Simulation summary

formula & system & theory & remark & result \\
\hline
clean GaAs(110) surface & surface As atom (bonded to H and 3 Ga; 0.4 Å below the adsorbate-free surface's top heavy atom) beside reacted HBr (split into Br (on Ga) and H (on As)), areal coverage of 0.74 per square nanometer & HSE06 ΔSCF on r²SCAN+rVV10 geometries & its lab check passed, but had no case like this; other products may be lower & As 3d5/2 binding energy shift relative to the substrate peak 0.82 eV \\
clean Si(100)-p(2×2) with buckled dimers & As atom (bonded to 3 H, and to Si of the surface) of intact adsorbed AsH3, areal coverage of 0.85 per square nanometer & HSE06 ΔSCF on r²SCAN+rVV10 geometries & not checked against measurements; at best metastable, as a reacted form is lower & As 3d5/2 core-level shift with respect to As bound to 3 H atoms in gaseous AsH$_3$ -0.24 eV \\